Computed values

We ran SevenNet-l3i5 (machine-learned potential) on AuMgKSe2 [P2/c, monoclinic] and found that its atomic volume is 29 Å3/atom. We ran PET-OMAD-S (machine-learned potential) on B2 rhodium aluminide [Pm-3m, cubic] (remark: without LO-TO splitting) and found that its highest phonon wavenumber at q = 0 (without LO–TO splitting) is 281 cm⁻¹. We ran r²SCAN+SOC on Al6ScInN8 [P3m1, trigonal] and found that its average electron effective mass is 0.53 m0. We ran PBEsol on Sn2Au [Pnnm, orthorhombic] (+4.5% biaxial strain in the (010) plane, other dimensions held) and found that its frequency of the lowest Γ-point optical mode (negative values denote imaginary frequencies) is 41.70 cm⁻¹.